Calculated properties

GGA-PBEsol predicts that LaMg2Al3 in P6/mmm (on the lattice of LaPd2Al3) has a mean distance to the nearest neighbour of 2.723 Å and a mean distance from the Mg site to its 6 nearest neighbours of 2.637 Å.